Computed values

compound  space group  system  theory  result
MgO₂Zn  P4/mmm, No. 123  superlattice with a 1 + 1 repeat  PBEsol  Hill-averaged shear modulus GH 95.88 GPa; modulus of elasticity (Hill average) 242.8 GPa; Poisson's ratio (Voigt–Reuss–Hill average) 0.266; polycrystalline longitudinal elastic wave velocity vl 7.544 km s⁻¹; transverse sound velocity vt of the polycrystalline aggregate 4.257 km s⁻¹; ΘD (elastic) 664.6 K
Hf4ZrTiN2  Cmmm  2 + 2 superlattice  HSE06  enthalpy of formation -0.91 eV atom⁻¹